Calculated properties

With HSE06 ΔSCF on r2SCAN+rVV10 geometries, we obtain for a surface Zr atom (bonded to 6 O, and to Cl of the adsorbate; 1.4 Å below the adsorbate-free surface's top heavy atom) beside intact adsorbed SiMe3Cl on clean (-111)-oriented monoclinic ZrO2 surface (surface coverage 0.75 nm⁻²) (remark: its lab check passed, but had no case like this; its calibration, in a metal, may not carry over; at best metastable, as a reacted form is lower; less sure for a transition metal in a compound) a Zr 3d5/2 binding energy (referenced to the vacuum level of the adsorbate-free surface, calibrated to one measured line) of 186.89 eV.
With r2SCAN ΔSCF on r2SCAN+rVV10 geometries, we obtain for a Zr atom (in C7H12NOZr; bonded to O, N and 5 C, and to O of the surface) of the adsorbed product of the step O-Zr(C5H5)(NMe2)2* + H2O → O-Zr(C5H5)(NMe2)(OH)* + HNMe2 (earlier: ZrCp(NMe2)3 binds at O-H and loses NMe2 as HNMe2) on (101) surface of α-cristobalite SiO2 with a single-silanol density of 4.9 nm⁻² (surface coverage 0.61 nm⁻²) (remark: its lab check passed, but had no case like this; its calibration, in a metal, may not carry over; the product may have lower forms; less sure for a transition metal in a compound) a Zr 3d5/2 binding energy (referenced to the vacuum level of the adsorbate-free surface, calibrated to one measured line) of 186.86 eV.